Simulation summary

With HSE03, we obtain for AgGa4AlSe8 in P-42m an average electron effective mass of 0.17 m₀.